Calculated properties

Within r²SCAN with HSE06 band edges, a V_{Ba} center in rhombohedral Ba3Al(BO3)3 [R-3, no. 148] (in the growth limit that most favours this defect) is found to have a formation energy (charge +3, Fermi level at VBM) of 2.59 eV, a formation energy (charge +1, Fermi level at VBM) of 3.23 eV, a formation energy (charge -1, Fermi level at VBM) of 4.41 eV and a formation energy (charge -2, Fermi level at VBM) of 6.31 eV. Within r²SCAN+U, the (010) facet of orthorhombic CrVO4 (terminated by half a layer of Cr, with 2 O beneath, from the bulk band edges) is found to have an ionization potential of 7.96 eV. The (101) facet of tetragonal BeZnSn2As4 [I-42m, no. 121] (terminated by half a layer of Sn, with As beneath, from the bulk band edges) was studied in r2SCAN, where its ionization potential equals 4.95 eV. The (100) facet of tetragonal CuMnSbO6 [P42nm, no. 102] (terminated by 3 O, with CuMnSb, pattern: 1 of 2 that end so beneath) was studied in r²SCAN+U, where its isotropic part of the surface stress tensor (positive for tension) equals 2.7 N/m. Within r2SCAN, the (100) surface of SrS2 [I4/mcm] (ending in half a plane of Sr over S) is found to have an isotropic part of the surface stress tensor (positive for tension) of 0.8 N/m. Within r²SCAN+rVV10, the (100) facet of monoclinic AuCrTe4 [P2/m, no. 10] (Te-terminated, with Te and AuCr beneath) is found to have an isotropic part of the surface stress tensor (positive for tension) of 1.0 N/m. Within r²SCAN with HSE06 band edges, an O_{i} center in triclinic HfZr3O8 [P1, no. 1] (in the growth limit that most favours this defect) is found to have a formation energy (charge +2, Fermi level at VBM) of 1.03 eV, a formation energy (charge +1, Fermi level at VBM) of 1.82 eV, a formation energy (charge 0, Fermi level at VBM) of 2.64 eV, a formation energy (charge -1, Fermi level at VBM) of 5.21 eV and a formation energy (charge -2, Fermi level at VBM) of 7.01 eV. Within r²SCAN with HSE06 band edges, a Mg_{In} center in h-YInO3 is found to have an acceptor ionization energy (0/-) of 1.11 eV and a (0/-) CTL below the CBM of 2.45 eV.